Ba4Bi2O (I4mm) by r²SCAN+rVV10 => magnetic moment 0.00 μB/atom
Ti9MgSc8B36 (R-3m) by r²SCAN => magnetic moment 0.00 μB/atom
Ta3Nb (Fm-3m) by r²SCAN => magnetic moment 0.00 μB/atom
CdAgSb (F-43m) by r²SCAN => magnetic moment 0.00 μB/atom
Al4GeSb2Se (I-42m) by r²SCAN+rVV10 => magnetic moment 0.00 μB/atom
orthorhombic PbSrO3 (Pnma) by GGA-PBEsol => magnetic moment 0.00 μB/atom
VScO3 (Ibca) by HSE (remark: the magnetic order is undecided) => magnetic moment 0.40 μB/atom
NpCo2Ge2 (I4/mmm) by r²SCAN => magnetic moment 0.00 μB/atom
LiRb2PO4 (Cmc21) by r²SCAN => magnetic moment 0.00 μB/atom
scheelite-type YAsO4 by r²SCAN+rVV10 => magnetic moment 0.00 μB/atom
gamma-TeO2 by r²SCAN => magnetic moment 0.00 μB/atom
8-MnP4 (C2/c) by r²SCAN => magnetic moment 0.00 μB/atom
BiSn3In (P21/m) by r²SCAN+rVV10 => magnetic moment 0.00 μB/atom
Mo7La7O30 (R-3) by r²SCAN+rVV10 (remark: the magnetic order is undecided) => magnetic moment 0.07 μB/atom
Ga5AuU (P4/mmm) by r²SCAN => magnetic moment 0.33 μB/atom
In8Ag8Te7Se8Cl (C2) by GGA-PBEsol => magnetic moment 0.00 μB/atom
Fe8Co2Ga (C2/m) by r²SCAN => magnetic moment 2.27 μB/atom
NiTiTe2 (Pmna) by r²SCAN+rVV10 => magnetic moment 0.00 μB/atom
MgC2 (P42/mnm) by r²SCAN+rVV10 => magnetic moment 0.00 μB/atom
HfNi16Si15O48 (P1) by r²SCAN+U => magnetic moment 0.00 μB/atom
CuPdO2 (P42/mmc) by r²SCAN => magnetic moment 0.00 μB/atom
Hg7CaSr8S16 (P-1) by HSEsol => magnetic moment 0.00 μB/atom
SnBa3N (Imma) by r²SCAN => magnetic moment 0.03 μB/atom
CaCu2SnSe4 (I-42m) by r²SCAN => magnetic moment 0.00 μB/atom
TaSnSe2 (P-6m2) by r²SCAN+rVV10 => magnetic moment 0.00 μB/atom
Pt4Co5 (I4/mmm) by r²SCAN => magnetic moment 1.28 μB/atom
RhIn5Lu6O18 (Cm) by r²SCANh (remark: the magnetic order is undecided) => magnetic moment 0.07 μB/atom
Be2Zr3B4 (C2/m) by r²SCAN => magnetic moment 0.00 μB/atom
Mn2DySiC (Cmcm) by r²SCAN (remark: 4f moments left out) => magnetic moment 0.00 μB/atom
La2Si3O9 (P-1) by r²SCAN => magnetic moment 0.00 μB/atom
Zn3Sr2O5 (Immm) by HSE => magnetic moment 0.00 μB/atom
Al4Ta2C5 (R-3m) by GGA-PBEsol => magnetic moment 0.00 μB/atom